DFT results

Crystal & Space group & Method & Maximum e$_{33}$ over all directions [C m⁻²] & Longitudinal d$_{max}$ [pC/N] & Highest piezoelectric d constant for shear deformation [pC/N] & Absolute value of the hydrostatic piezoelectric modulus d$_h$ [pC/N] & Maximum longitudinal piezoelectric voltage coefficient g$_{33}$* [mV m/N] & Maximum k_t² [%] \\
\hline
BaPdIrO6 & P312 & r²SCAN and HSE06 & 0.17 & 3.2 & 7.6 & 0.0 & 22.9 & 0.1 \\
Ag$_2$SrSiSe$_4$ & I222 & r²SCAN+rVV10 and r²SCAN & 0.02 & 0.7 & 5.3 & 0.0 & 6.2 & 0.0 \\
Hf3Pd4Bi2Sb2 & I-42m & r2SCAN meta-GGA & 0.10 & 0.9 & 2.4 & 0.0 & 4.9 & 0.0 \\
Bi$_{13}$O$_{20}$ & I23 & r²SCAN and HSE06 & 0.95 & 18.5 & 32.1 & 0.0 & 33.6 & 1.8 \\
Al$_7$FeBi$_4$O$_{18}$ & P2 & r²SCAN+U and HSE06 & 0.07 & 0.4 & 0.8 & 0.4 & 3.5 & 0.0 \\
FeY$_6$Si$_2$S$_{14}$ & P3 & r²SCAN and HSE06 & 1.98 & 60.4 & 66.4 & 12.1 & 190 & 22.1 \\
RuGe$_4$P$_4$ & P1 & r2SCAN meta-GGA & 0.25 & 1.6 & 2.6 & 1.3 & 9.3 & 0.2 \\
SrCaNF & R3m & r2SCAN meta-GGA & 0.48 & 16.7 & 36.7 & 0.3 & 107 & 1.2 \\
MgMn4O8 & Pc & r²SCAN+U and HSE06 & 0.17 & 1.3 & 2.5 & 0.7 & 14.7 & 0.1 \\
ZnCd$_2$S$_3$ & Imm2 & r2SCAN meta-GGA & 0.30 & 4.8 & 8.6 & 0.2 & 57.9 & 1.0 \\
Cu$_2$GeO$_3$ & Cc & r2SCAN meta-GGA & 0.66 & 14.2 & 20.8 & 7.3 & 141 & 5.5 \\
MnV4Se8 & F-43m & r²SCAN and HSE06 & 0.06 & 0.8 & 1.5 & 0.0 & 5.9 & 0.0 \\